| Compound | Symmetry | Case | Functional | Remark | Result |
|---|---|---|---|---|---|
| MgScCu₂Ga₂ | P3̄m1, trigonal | (112̄0) slab, thickness t = 8.5 Å | DFT (PBEsol) | - | specific surface energy 1.5 J m-2 |
| NiBiF₅ | C2/c, monoclinic | Pb atom occupying a Bi lattice site (Pb_{Bi}), 1 of 4 replaced | r2SCAN meta-GGA | not the ground state | lattice parameter along the a axis 9.141 angstrom; lattice constant b 6.629 angstrom; lattice parameter c 7.720 angstrom; ⟨d_NN⟩ (dopant site, 7-fold coordination) 2.426 angstrom; lattice volume change on a per-atom basis -0.313 % |